Within HSE06, a •Si≡Si_2O centre near the interface of Si(001)/SiO2/La:HfO2 (d = 0.4 Å into Si, interface 4: lower Si(001)/SiO2) (remark: one site in one model; this method failed its lab check) is found to have an ε_vert(-1→0) − EV(Si) of 0.58 eV, a structural relaxation energy after vertical charging, q = -1 to q = 0 of 0.55 eV and a configuration-coordinate difference ΔQ between the 0 and -1 charge states of 3.3 amu^½ Å.

V_O near the SiO2/Si(001) interface (a-SiO2 side, 0.6 Å from interface 2, site with 2 Si nearest neighbors) was studied in HSE06 (remark: one site in one model; one charge is only metastable; this method missed its lab check; includes rebonding), where its ε_vert(+1→0) − EV(Si) equals 0.73 eV, its structural relaxation energy after vertical charging, q = +1 to q = 0 equals 2.34 eV and its configuration-coordinate difference ΔQ between the +1 and 0 charge states equals 16.5 amu^½ Å.

Within HSE06, interstitial H near the Si(001)/Si4O5N2 interface (interface 2, 8.2 Å deep in Si, 2 bonded Si neighbours when charged +1, 1 when charged -1) (remark: one site in one model; a metastable level; this method missed its lab check) is found to have an ε_vert(+1→0) − EV(Si) of 0.99 eV, a structural relaxation energy after vertical charging, q = +1 to q = 0 of 0.08 eV, an ε_vert(0→+1) − EV(Si) of 0.83 eV, a structural relaxation energy after vertical charging, q = 0 to q = +1 of 0.08 eV and a configuration-coordinate difference ΔQ between the +1 and 0 charge states of 1.0 amu^½ Å.

Within HSE06, a Si vacancy near the interface of HfO2 on Si(001) (3.1 Å into the Si from interface 1, the upper (001) face of Si against HfO2, at a site bonded to 4 Si) (remark: one site in one model; one charge is only metastable; includes a wider rearrangement of the stack; this method missed its lab check; includes rebonding) is found to have an ε_vert(0→-1) − EV(Si) of 1.72 eV, a structural relaxation energy after vertical charging, q = 0 to q = -1 of 0.49 eV, an ε_vert(-1→0) − EV(Si) of 0.32 eV, a structural relaxation energy after vertical charging, q = -1 to q = 0 of 0.91 eV and a configuration-coordinate difference ΔQ between the 0 and -1 charge states of 17.3 amu^½ Å.